Computed values

Within harmonic transition-state theory on rev-vdW-DF2, the surface reaction Si(CH₃)₃(OC(CH₃)(CHC(CH₃)(O)))(ads) → Si(CH₃)₂(OC(CH₃)(CHC(CH₃)(O)))(ads) + CH₃(ads) on Co(0001) (remark: this method missed its lab check on barriers; DFT didn't follow the whole path) is found to have a log10(k1/s⁻¹), forward step, T = 200 °C of -0.2, a log10(k1/s⁻¹), forward step, T = 300 °C of 1.9, a log10(k1/s⁻¹), forward step, T = 400 °C of 3.4, a log10 of the reverse rate constant in s⁻¹ at 300 °C, per site at unit coverages of 0.0 and a log10 of the reactive sticking probability at 300 °C of -2.0.
Al(CH₃)F₂ adsorbed on the Rh (100) facet was studied in rev-vdW-DF2 (remark: this method missed its lab check on binding energies; some starts fell apart, so it may be short-lived), where its adsorption Gibbs free energy ΔG_ads(T, p) at T = 200 °C and p = 10 Pa, harmonic approximation equals 0.00 eV, its adsorption Gibbs free energy ΔG_ads(T, p) at T = 300 °C and p = 10 Pa, harmonic approximation equals 0.25 eV and its adsorption Gibbs free energy ΔG_ads(T, p) at T = 400 °C and p = 10 Pa, harmonic approximation equals 0.49 eV.
the gas-phase protolysis SiHCl(CH3)2 + H2 → SiH2ClCH3 + CH4 was studied in transition-state theory with Eckart tunneling on ωB97M-V//ωB97X-D3(BJ) (remark: this method missed its lab check on rates), where its log10 of the per-collision reaction probability at 100 °C in the high-pressure limit equals -42.5, its log10 of the per-collision reaction probability at 200 °C in the high-pressure limit equals -34.4, its log10 of the per-collision reaction probability at 300 °C in the high-pressure limit equals -29.1 and its log10 of the per-collision reaction probability at 400 °C in the high-pressure limit equals -25.3.
Within DFT-HSE06, a La–La defect pair (La_{Al}–La_{Al}) in α-aluminium oxide (R3̄c, rhombohedral) (energetically preferred configuration in each charge state) (remark: the supercell may bias an open shell's anisotropy; not checked against measurements) is found to have a formation energy relative to the unstrained crystal at -1.5% hydrostatic volume strain, charge +1, Fermi energy at the valence band edge of 854 meV, a formation energy relative to the unstrained crystal at +1.5% hydrostatic volume strain, charge +1, Fermi energy at the valence band edge of -835 meV, a change in defect formation energy at -2% biaxial strain in the (001) plane for charge state +1, with the Fermi level at the VBM of 2430 meV, a change in defect formation energy at +2% biaxial strain in the (001) plane for charge state +1, with the Fermi level at the VBM of -2057 meV, a change in defect formation energy at -1% strain under uniaxial stress along [100] for charge state +1, most favorable orientation, Fermi level at the VBM of 382 meV and a change in defect formation energy at +1% strain under uniaxial stress along [100] for charge state +1, most favorable orientation, Fermi level at the VBM of -422 meV.
gaseous FeMe2 (name: dimethyliron) was studied in binary-encounter-Bethe (BEB) theory on G0W0 levels//ωB97X-D3(BJ) (remark: not checked against measurements), where its electron-impact TICS at 70 eV equals 10.5 Å², its electron-impact TICS at 100 eV equals 10.3 Å², its electron-impact TICS at 200 eV equals 8.53 Å², its electron-impact TICS at 500 eV equals 5.26 Å² and its electron-impact TICS at 1000 eV equals 3.27 Å².
tetragonal (P42/nmc) HfO2 with Ti on 12.5% of the cation sites (clamped to the polar phase's (001) plane at -2% biaxial strain, in its own lowest orientation, one quasi-random Hf28Ti4O64 cell) was studied in DFT (LDA) (remark: the same calculation in r2SCAN+rVV10 missed its lab check; the tetragonal cell is distorted, and is tetragonal only on average), where its relative energy with respect to the ferroelectric Pca2_1 film equals 27.0 meV per formula unit.
Within r2SCAN+rVV10//rev-vdW-DF2, Si₂Cl₆* → SiCl₂SiCl₃* + Cl* on the Si-terminated NbSi₂(101̄2) surface with 3.9 CH₃O/nm² preadsorbed (slab cell with a surface area of 1.53 nm²) (remark: the same calculation in rev-vdW-DF2 missed its lab check on clean surfaces' barriers; the layer rearranges into a higher form than its reference, and a lower one may exist; it binds differently on the clean surface) is found to have a change in transition-state energy from the clean surface, with both energies relative to the gas of 0.06 eV.
A C atom (in CH3; bonded to 3 H, and to 3 Mo of the surface) of reacted ZnMe2 (split into CH3Zn (on Mo) and CH3 (on Mo)) on bare Mo(110) (coverage 0.89 per nm²) was studied in PBEsol ΔSCF on r2SCAN+rVV10 geometries (remark: its lab check passed, but had no case like this; other products may be lower), where its C 1s binding energy (referenced to the Fermi level, calibrated to one measured line) equals 284.29 eV.
Within r2SCAN ΔSCF on r2SCAN+rVV10 geometries, a Hf atom (in C12H33HfN4; bonded to 4 N, and to 2 O of the surface) of reacted Hf(NEtMe)4 (turned into C12H33HfN4 (with H from the slab, on Ga and O)) on amorphous InGaZnO4 with 6.9 OH per nm² (coverage 0.43 per nm²) (remark: not checked against measurements; one small patch, and a learned potential made the glass; the surface is metastable, as it has a lower form; other products may be lower; less sure for a transition metal in a compound) is found to have a ΔEB(Hf 4f7/2) relative to Hf with 4 N nearest neighbors in gas-phase Hf(NEtMe)4 of 0.17 eV, an initial-state part of the Hf 4f7/2 binding-energy shift relative to Hf bonded to 4 N in gaseous Hf(NEtMe)4 of 0.94 eV and a ΔBE_FS of Hf 4f7/2 relative to Hf bonded to 4 N in gaseous Hf(NEtMe)4 of -0.77 eV.
Within HSE06-D3(BJ)//r2SCAN+rVV10, the etch step *Ga + *AsH2 + HBr(g) → *Ga-Br + AsH3(g) (HBr turning AsH2 into AsH3, with its Br going to Ga; once the site has reacted with 2 HBr) on pristine In₀.₅Ga₀.₅As(110) (A_cell = 1.46 nm²) (remark: its k-points omit Γ, so the gap may be too wide; the alloy is an ordered stand-in) is found to have a slab LUMO energy vs. vacuum after reaction, with any gas-phase product removed of -4.32 eV.
Within rev-vdW-DF2, the reaction Ir(EtCp)(chd)* → Ir(cyclo[CH2CHCHCHCHCH])(EtCp)* + H* on Ir(211) precovered with 7.7 O per nm² (1.82 nm² cell, chd: 1,3-cyclohexadiene) (remark: this method missed its lab check on clean surfaces' barriers; an adsorbate's ring lies on the surface, and has nearly left its metal; a lower path may have been missed) is found to have an energy barrier for the surface reaction from the adsorbed initial state of 0.13 eV.
An O–Ge defect pair (O_{C}–Ge_{Si}) in 4H-carborundum (4H polytype, charge +1, spin 1/2, on the hexagonal site of C and the quasi-cubic site of Si, about Cs symmetry, nucleus: C with 4 Si at 1.87 to 1.89 Å, 4.64 Å from the atom with the most spin) was studied in PBEsol on HSE06 geometries, where its isotropic HFCC for ¹³C equals 18.1 MHz, its b(¹³C) (where A∥ = a + 2b) equals 1.73 MHz and its Voronoi atomic spin population ρ equals 0.019 electrons.
Within DFT-r2SCAN, the O atom (of those within 4 Å) whose 1s level changes most at interstitial H (charge -1) in amorphous oxide of Ga and Zn in the atomic ratio 2:1 (remark: such values missed their lab check; a learned potential made the glass; some sites include a lasting rearrangement of the glass; most sites probably have a lower form) is found to have a mean abs(C_Q) of ¹⁷O over 32 sites of 4.39 MHz, a smallest absolute ¹⁷O NQCC (C_Q) of 32 oxygen sites of 2.11 MHz, a ¹⁷O C_Q magnitude (max of 32 sites) of 6.39 MHz, a 1σ scatter of absolute ¹⁷O C_Q values over 32 sites of 1.27 MHz, a mean abs(C_Q) of ¹⁷O bonded to 2 Ga and 1 Zn (14 sites) of 4.80 MHz and a mean abs(C_Q) of ¹⁷O bonded to 2 Ga and 2 Zn (4 sites) of 2.60 MHz.
Within B3LYP-D4/C-PCM, the second transition state in the aqueous cleavage of the Si-O bond of Si(OH)-O at a corner of the cube Si8O12, whose other corners bear H (a cluster model of SiO2) by HF (3 further explicit waters, etchant at 1 mol/L, associative path; at this point: Si-O breaks and 2 H transfers) is found to have a silicon–oxygen separation along the bond to the leaving group of 1.970 angstrom and an imaginary frequency magnitude of 651 cm⁻¹.
A neutral In atom on Ga's site in clean GaAs(001)-c(4×4)β, strained by +3.0% in its plane (in-plane supercell area 1.35 nm²) was studied in RPBE//r2SCAN+rVV10 (remark: r2SCAN+rVV10 missed its lab check), where its segregation energy, atomic layer 9 → atomic layer 3 (negative values favor segregation) equals -0.23 eV, its ΔE_seg, 9th → 5th atomic layer (< 0 if favourable) equals -0.04 eV and its segregation energy, atomic layer 9 → atomic layer 7 (negative values favor segregation) equals -0.04 eV.
An In atom (bonded to 5 O; 3.90 Å from the defect) at an O vacancy (charge +2; the missing O was bonded to 2 In and 1 Zn; nearest metals Zn at 2.1 Å, In at 2.5 Å, In at 2.5 Å, Zn at 2.6 Å and In at 3.4 Å) in amorphous oxide of In and Zn in the atomic ratio 5:1 was studied in DFT-r2SCAN (remark: not checked against measurements; a learned potential made the glass; without the cell's charged background, about 0.2 eV higher per unit of positive charge; with the core hole its sign may differ), where its In 1s binding energy shift in the initial-state approximation, relative to the In mean in the pristine film equals -0.01 eV and its In 1s binding energy shift in the initial-state approximation, relative to the same atom without the defect equals 0.11 eV.
Within PBE0-D3(BJ)//ωB97X-D3(BJ), the gas-phase protolysis MoHCp(CO)3 + HI → MoHI(CO)3 + CpH (remark: the same calculation in ωB97M-V missed its lab check on transition metals' reaction enthalpies) is found to have a molar reaction enthalpy ΔrH at T = 298 K of 118.6 kJ/mol.
O_i point defect near the interface of a-ZrO₂ on a-Al₂O₃ (at a depth of 0.9 Å in amorphous Al₂O₃ from interface 1, bonded to 2 Al + 1 Zr for q = +2 and to 3 Al for q = -2) was studied in DFT-HSE06 (remark: one site in one model; the defect moves or rebonds away from this site), where its total spin moment in charge state 0 equals 0.00 μ_B, its O–Al bond length, the shortest bond of the O atom, in charge state 0 equals 1.745 angstrom and its intrinsic atomic orbital charge, O atom, q = 0 equals -0.86 e.
A Cl atom (in Cl3Ti; bonded to Ti) of the adsorbed product of the step O-H* + TiCl4 → O-TiCl3* + HCl on hydroxylated bixbyite Y2O3(111), with 3.1 bridging OH per nm² (coverage 0.52 per nm²) was studied in HSE06 ΔSCF on r2SCAN+rVV10 geometries (remark: its lab check passed, but had no case like this; the product may have lower forms), where its Cl 2p3/2 BE (vs. E_vac of the adsorbate-free surface, one-point calibration to experiment) equals 201.97 eV.
Within r2SCAN+rVV10, Mg and Hf co-doped wurtzite AlN (16.7% and 16.7% of cation sites, respectively) ((0001) film, biaxial strain ε = +2%, one Al₃₂Mg₈Hf₈N₄₈ quasirandom cell, lowest-lying unconstrained +P to −P path found, 48 f.u.) is found to have a volume per cation site (TS) of 23.13 Å³, an axial ratio c/a of the saddle-point configuration of 1.485 and a theoretical bandgap energy (at the transition state) of 2.3 eV.
Within r2SCAN with HSE06 band edges, Li substituting for Ta (Li_{Ta}) in tritantalum pentanitride (Cmcm, orthorhombic) (at the 4c position, 6 × N at ⟨d⟩ = 2.08 Å) (remark: a further charge may be stable) is found to have a highest stable charge state of 2 e.
Within RPBE//rev-vdW-DF2, the reaction Ru(cymene)(chd)* → Ru(cyclo[C(C(CH3)2)CHCHC(CH3)CHCH])(chd)* + H* on Ru(0001) precovered with 5.0 O per nm² (1.59 nm² cell, chd: 1,3-cyclohexadiene, cymene: p-cymene) is found to have a change in transition-state energy from the clean surface, with both energies relative to the gas of 0.75 eV.
Within PBEsol on HSE06 geometries, a Ga dangling bond (backed by two As and one O) with Mg in place of the Ga (charge +2; 0.2 Å into the amorphous Al2O3 from the interface; nearest its centre are Mg at 0.0 Å, O at 1.9 Å and O at 2.0 Å) in a stack of overlayer of Al₂O₃ on (001)-oriented GaAs terminated by gallium atoms (remark: atoms' shifts narrowly missed their lab check; one small model of the interface; includes a wider rearrangement of the stack; atoms move off their sites; the defect has rebonded away from its first site) is found to have an initial-state Ga 2p XPS shift produced by the defect at a single atomic site 3.6 Å from its center of 0.34 eV, an initial-state O 1s XPS shift produced by the defect at a single atomic site 3.8 Å from its center of 1.06 eV, an initial-state As 3d XPS shift produced by the defect at a single atomic site 4.0 Å from its center of 0.93 eV and an initial-state Ga 2p XPS shift produced by the defect at a single atomic site 4.1 Å from its center of 0.43 eV.
Within r2SCAN+rVV10, isolated Zr adatom on an unsupported hBN monolayer (remark: not checked against measurements) is found to have an E_f^0 referenced to hcp zirconium of 4.93 eV.